{"formula": "a shorted capacitor of polar (Pca21) ZrO2 (001) between Mo(110) electrodes", "case": "8 cation planes thick, bcc Mo strained to fit the film, abrupt single-domain model, polarization counted from cubic fluorite, with 1/2 N added for each outermost cation at its top interface, polarized toward the top interface", "xc": "PBEsol with a finer k-mesh on r2SCAN+rVV10 geometries", "remark": "the same calculation in HSE06 missed its lab check", "electron SBH at the interface on the tail side of the polarization vector [eV]": 1.15, "EC − EF at the interface that the polarisation points towards [eV]": 0.69, "φBp at the interface where P points from the electrode into the film [eV]": 2.72, "hole Schottky barrier height with polarization pointing toward the interface [eV]": 3.17}
{"formula": "short-circuited TiN(111)/Hf0.5Zr0.5O2(001)/TiN(111) capacitor with a polar Pca2_1 film and Ti-terminated electrodes", "case": "8-cation-plane film, ordered alloy, TiN (rock salt) strained in-plane to the film, abrupt interfaces, single domain, P referenced to cubic fluorite, top interface short of 1/2 O per outermost cation, P pointing toward the top interface", "xc": "PBEsol with a finer k-mesh on r2SCAN+rVV10 geometries", "remark": "the same calculation in HSE06 missed its lab check; the film became distorted at an interface", "electron SBH at the interface on the tail side of the polarization vector [eV]": 0.83, "EC − EF at the interface that the polarisation points towards [eV]": 0.35}
{"formula": "a shorted capacitor of polar (Pca21) Hf0.5Zr0.5O2 (001) between RuAl(110) electrodes", "case": "8 cation planes thick, ordered alloy, CsCl-type RuAl strained to fit the film, abrupt single-domain model, polarization counted from cubic fluorite, with 1/2 F added for each outermost cation at its top interface, polarized toward the top interface", "xc": "TASK on r2SCAN+rVV10 geometries", "remark": "the same calculation in HSE06 missed its lab check", "electron SBH at the interface on the tail side of the polarization vector [eV]": 2.04, "EC − EF at the interface that the polarisation points towards [eV]": 2.56, "φBp at the interface where P points from the electrode into the film [eV]": 3.29, "hole Schottky barrier height with polarization pointing toward the interface [eV]": 2.77}
{"formula": "shorted metal-ferroelectric-metal structure of Pca2_1 Hf0.5Zr0.5O2(111) with Ru(0001) as top and bottom electrodes", "case": "6 cation planes thick, ordered alloy, hcp Ru strained to fit the film, abrupt single-domain model, polarization counted from cubic fluorite, with Zr in place of all the outermost cations at its top interface, polarized toward the top interface", "xc": "LDA on r2SCAN+rVV10 geometries", "remark": "the same calculation in HSE06 missed its lab check", "electron SBH at the interface on the tail side of the polarization vector [eV]": 1.51, "EC − EF at the interface that the polarisation points towards [eV]": 1.76, "φBp at the interface where P points from the electrode into the film [eV]": 2.46, "hole Schottky barrier height with polarization pointing toward the interface [eV]": 2.21}